{"formula": "MnP-type rhodium germanide(100) surface", "case": "11.4 Å slab", "xc": "DFT (PBE)", "mean distance to the closest neighbouring atom [Å]": 2.472, "height difference between the highest and lowest nuclei in the film [Å]": 10.44, "shortest nearest-neighbor distance [Å]": 2.440}
{"formula": "ordered Sn0.5Si0.5O2", "sg": "Pc, monoclinic", "xc": "rigid-ion Morse (force field)", "remark": "doubtful: it relaxed to a cell whose proportions differ from the given one's by over 8%", "V/N [Å3/atom]": 17}
{"formula": "MoNbCN(11-20) surface", "sg": "P6_3mc, hexagonal", "case": "4.4 Å slab", "xc": "DFT (PBE)", "surface energy σ [J m⁻²]": 2.9}
{"formula": "Ta2AlScO8", "sg": "Imm2, orthorhombic", "case": "N substitutional on O (N_O) (site 1 of 4), 1 out of 24", "xc": "RPBE", "cell spin magnetic moment [μB]": 1, "maximum local spin moment [μB]": 0.595}
{"formula": "Zn3MgS2Se2", "sg": "P3m1, trigonal", "case": "Cu substitutional on Zn (Cu_Zn) (next to 4 Se), 1 out of 12", "xc": "DFT (PBEsol)", "remark": "doubtful: the moment doesn't fit the electron count, so bands are partly filled on this k-mesh", "cell spin magnetic moment [μB]": 0.556, "maximum local spin moment [μB]": 0.159}
{"formula": "Sb2SSeTe", "sg": "R3m, rhombohedral", "case": "neutral Sb antisite on the S site (Sb_S), 35-atom simulation cell, with respect to the elemental phases", "xc": "SevenNet-0+D3(BJ) (machine-learned potential)", "E_f [eV]": 0.8}
{"formula": "tungsten phosphide(11-20) surface", "sg": "P-6m2, hexagonal", "case": "9.6 Å slab", "xc": "DFT (PBEsol)", "work function φ [eV]": 4.8}
{"formula": "Al2GaInS6", "sg": "Cm, monoclinic", "xc": "PET-OMAD-S (machine-learned potential)", "Hill-averaged shear modulus G_H [GPa]": 33.05, "Young's modulus E in the Hill approximation [GPa]": 84.98, "maximum zone-centre vibrational frequency of the computational cell [cm-1]": 473.6, "enthalpy of mixing ΔH_mix from the Cm end members GaAlS3 and InAlS3 [meV atom⁻¹]": -19.99}
{"formula": "gallia", "case": "(100) film, around 12 angstroms thick, outermost gallium swapped out for aluminum", "xc": "DFT (PBEsol)", "mean distance to the closest neighbouring atom [Å]": 1.856, "thickness t measured between outermost atomic centres [Å]": 9.875, "distance from a substituent to the closest unsubstituted atom of the slab [Å]": 1.810}
{"formula": "VMoCo2Si2", "sg": "Pmn21", "case": "(100) surface, 3.5 Å film", "xc": "DFT (PBEsol)", "DOS near E_F (about ±0.2 eV) [states/eV per atom]": 1.213}
{"formula": "NiCuAl4", "sg": "P3m1", "xc": "DFT (r2SCAN)", "DOS near E_F (about ±0.4 eV) [states/eV per atom]": 0.349}
{"formula": "rutile germanium oxide", "case": "neutral vacant O site (Va_O), 24 atoms/cell", "xc": "HSE06@PBE", "calculated largest spacing between adjacent energy levels near the Fermi level [eV]": 2.203, "calculated gap between the highest occupied and lowest unoccupied levels [eV]": 2.203, "observed": "undoped GeO2 (rutile, P42/mnm): optical gap 5.35 eV (direct-allowed transition)"}